Simulation summary

Task: estimate the PET-MAD-S 1.6 (machine-learned potential) result for c-boron arsenide (-1.5% [001] uniaxial strain).
Answer: energy relative to the unstrained cell 1.975 meV/atom and uniaxial stress, positive in tension -3.180 GPa

Q: What does PET-MAD-S 1.6+D3(BJ) (machine-learned potential) give for Li2O (space group Fm-3m) (+2.4% biaxial strain in the (110) plane, other dimensions held)?
A: The energy relative to the unstrained cell is 6.412 meV/atom and the mean in-plane stress, positive in tension is 5.301 GPa.

Task: estimate the MS1 result for thortveitite-type Sc2Ge2O7 (space group C2/m) (-1.5% biaxial strain in the (100) plane).
Answer: energy relative to the unstrained cell 3.420 meV/atom and mean in-plane stress, positive in tension -2.181 GPa

Task: estimate the optB86b-vdW result for KGeO6I (space group P312) (+2.4% uniaxial strain along [1-100], other dimensions held).
Answer: energy relative to the unstrained cell 4.404 meV/atom and uniaxial stress, positive in tension 4.253 GPa

Q: What does GGA-PBEsol give for stannite copper zinc germanium selenide (space group I-42m) (-3.6% strain along the [100] axis, no transverse cell relaxation)?
A: The energy relative to the unstrained cell is 8.347 meV/atom and the uniaxial stress, positive in tension is -3.546 GPa.

Q: What does PET-MAD-S 1.6 (machine-learned potential) give for WNa₃O₃F₃ (space group R3) (+2.4% [0001] uniaxial strain)?
A: The energy relative to the unstrained cell is 1.351 meV/atom and the uniaxial stress, positive in tension is 1.362 GPa.

Q: What does MACE-MPA-0 (machine-learned potential) give for HfTaNbC2 (space group Imm2) (+2% biaxial strain in the (001) plane)?
A: The energy relative to the unstrained cell is 14.35 meV/atom and the mean in-plane stress, positive in tension is 8.068 GPa.

Q: What does r²SCAN give for wolframite-type InVO4 (space group P2/c) (+1.5% biaxial strain in the (100) plane)?
A: The energy relative to the unstrained cell is 3.884 meV/atom and the mean in-plane stress, positive in tension is 3.742 GPa.

Task: estimate the GGA-PBEsol result for AlGa₃InSb₅ (space group R3m) (biaxial ε∥ = -1%, (0001) plane).
Answer: energy relative to the unstrained cell 2.043 meV/atom and mean in-plane stress, positive in tension -1.113 GPa

Task: estimate the PET-OMat-S (machine-learned potential) result for Zn₂MgSe₃ (space group I-4m2) (biaxial ε∥ = -3%, (001) plane).
Answer: energy relative to the unstrained cell 9.489 meV/atom and mean in-plane stress, positive in tension -2.102 GPa

Task: estimate the LDA result for BiCa₂K₂As (space group P4mm) (biaxial ε∥ = -0.75%, (001) plane).
Answer: energy relative to the unstrained cell 0.437 meV/atom and mean in-plane stress, positive in tension -0.272 GPa

Task: estimate the HSE result for orthorhombic copper germanium selenide (+1% biaxial (001) strain at constant perpendicular cell length).
Answer: energy relative to the unstrained cell 1.837 meV/atom and mean in-plane stress, positive in tension 1.314 GPa

Task: estimate the rVV10 result for Mo₂SSe₂Te (space group R3m) (biaxial ε∥ = -1.2%, (0001) plane).
Answer: energy relative to the unstrained cell 3.781 meV/atom and mean in-plane stress, positive in tension -2.374 GPa

Task: estimate the GFN1-xTB (tight binding) result for Ge2Sn5Si (space group Cmm2) (+1.5% biaxial strain in the (001) plane) (remark: doubtful: it relaxed to a cell whose proportions differ from the given one's by over 8%).
Answer: energy relative to the unstrained cell 2.264 meV/atom and mean in-plane stress, positive in tension 0.664 GPa

Q: What does GGA-PBEsol give for CuAu-ordered AlGaN₂ (space group P-4m2) (under +1.12% shear between [100] and [001])?
A: The energy relative to the unstrained cell is 0.698 meV/atom and the shear stress is 1.827 GPa.

Q: What does SCAN+rVV10 give for BaAl2O4 (space group C2) (-3.6% uniaxial strain along [001], other dimensions held) (remark: doubtful)?
A: The energy relative to the unstrained cell is 16.49 meV/atom and the uniaxial stress, positive in tension is -6.173 GPa.